{"compound": "Mg2RuIn intermetallic", "space_group": "P6_3/mmc", "method": "GGA-PBEsol", "formation energy from the elements [eV per atom]": -0.03}
{"compound": "Bi2TeS", "space_group": "R3m", "method": "HSE06", "remark": "without LO-TO splitting", "highest Γ-point phonon frequency [cm-1]": 140}
{"compound": "BaZrCo2", "space_group": "P4/mmm", "method": "GGA-PBEsol", "DOS within ~0.2 eV of EF [states/eV per atom]": 0.848, "average band velocity magnitude at EF [10⁵ m/s]": 2.038, "spin polarisation of the electronic states near the Fermi level [%]": -25.50, "largest single-site spin moment (m_max) [Bohr magnetons]": 0.306}
{"compound": "Al3PAsSb", "space_group": "C222", "method": "WC", "me* [m_0]": 0.31}
{"compound": "In3NAsSb", "space_group": "P3m1", "system": "[1-100] axis strained uniaxially by -1%", "method": "optB86b-vdW", "DOS within ~0.2 eV of EF [states/eV per atom]": 0.182}
{"compound": "1T-HfS2", "system": "P = 1 GPa", "measured": "HfS2 (P-3m1) at ambient pressure: density 6.03 g/cm³; HfS2 (hexagonal, P-3m1) at ambient pressure: a = 3.64, c = 5.84 Å", "method": "r2SCAN+D3(BJ)", "lattice parameter a [angstrom]": 3.605, "unit-cell edge length c [angstrom]": 5.748, "ρ [g/cc]": 6.228, "mean distance to the closest neighbouring atom [angstrom]": 2.528, "shortest S–neighbor distance in the first coordination shell [angstrom]": 2.528, "longest S bond length in the first coordination shell [angstrom]": 2.528}
{"compound": "beta-AgAlO2", "system": "(001) in-plane biaxial strain of -3.6%, no out-of-plane cell relaxation", "method": "vdW-DF3-opt1", "calculated lowest direct band-gap energy E_dir [eV]": 1.099}
{"compound": "Ga3AlP2Sb2", "space_group": "P3m1", "system": "using the Ga3AlAs2Sb2 cell parameters", "method": "r²SCAN", "remark": "without LO-TO splitting", "highest Γ-point phonon frequency [cm-1]": 398}
{"compound": "sodium silver chloride (NaAgCl2)", "space_group": "P-4m2", "method": "GGA-PBEsol", "V/N [A^3/atom]": 27.1}
{"compound": "copper aluminum silicide (Cu2AlSi2)", "space_group": "P-3m1", "method": "r²SCAN", "V/N [A^3/atom]": 14.6}
{"compound": "MoAu8 intermetallic", "space_group": "I4/mmm", "method": "EAM (force field)", "G_Hill [GPa]": 27.20, "Young's modulus (Voigt–Reuss–Hill average) [GPa]": 77.22, "C11 [GPa]": 212.6, "C12 [GPa]": 120.7, "C13 [GPa]": 149.3, "C33 [GPa]": 178.1}
{"compound": "AlGa2P2Sb", "space_group": "Imm2", "method": "HSE06", "ω_max(Γ) of the simulation cell [cm-1]": 412.6}